Simulation summary

formula	symmetry	method	enthalpy of formation [eV atom⁻¹]	lab value
trigonal Ti3NbAl2C2	P3m1	r2SCAN meta-GGA	-0.8	-
Fe4Si	I4/m	r2SCAN meta-GGA	-0.1	-
half-Heusler ScPtSb	F-43m	r2SCAN meta-GGA	-1.3	-
NaCl-type SrO	-	r2SCAN meta-GGA	-3.0	formation enthalpy -592 kJ/mol (298 K)